Calculations on Co5RuGe2Si (Amm2) with DFT (r2SCAN) yield a mean Co–neighbor distance (12 nearest neighbors) of 2.596 Å. With DFT (r2SCAN), we obtain for MnCo3Ni6 (P21/m) a mean Co–neighbor distance (12 nearest neighbors) of 2.476 Å. With DFT (PBEsol), we obtain for CoRhNi2Cu3 (P2_1/m, no. 11) a mean Co–neighbor distance (12 nearest neighbors) of 2.525 Å and a mean Rh–neighbor distance (12 nearest neighbors) of 2.534 Å. With DFT (r2SCAN), we obtain for Co5NiCu10 (Amm2, no. 38) a mean Co–neighbor distance (12 nearest neighbors) of 2.521 Å. With DFT (r2SCAN), we obtain for FeCo4PtNi6 (Immm) a mean Co–neighbor distance (12 nearest neighbors) of 2.503 Å. With DFT (r2SCAN), we obtain for Rh2Co5RuNi4 (Cm) a mean Co–neighbor distance (12 nearest neighbors) of 2.536 Å and a mean Ru–neighbor distance (12 nearest neighbors) of 2.571 Å. Calculations on Ti2CoIrGe2 (Pmc2_1, no. 26) with DFT (r2SCAN) yield a mean Co–neighbor distance (12 nearest neighbors) of 2.704 Å.